Simulation summary

When Al₂CaTe₄ (No. 125) (+0.5% (001) biaxial strain) is calculated with DFT-PBEsol, the atomic volume is 30.4 Å^3/atom.

When AlZnAuSc (No. 216) is calculated with TM, the atomic volume is 16.6 Å^3/atom.

When SnCu₂Mg₂Sb (No. 115) is calculated with DFT (LDA), the atomic volume is 18.6 Å^3/atom.

When PdMgSrSi₂ (No. 119) is calculated with DFT-HSE06, the atomic volume is 19.7 Å^3/atom.

When Ti3S5Se (Cm) is calculated with HSE06+D3(BJ), the atomic volume is 18.3 Å^3/atom.

When PbCu₂Te₃ (No. 44) is calculated with DFT-r2SCAN, the atomic volume is 29.8 Å^3/atom.

When SnCoLa₂ (No. 160) (+1.6% (11-20) biaxial strain) is calculated with DFT (LDA), the atomic volume is 24.8 Å^3/atom.

We ran DFT-PBEsol on InY₂RbS₄ (No. 187) (+2% (11-20) biaxial strain) and found that its atomic volume is 26.1 Å^3/atom.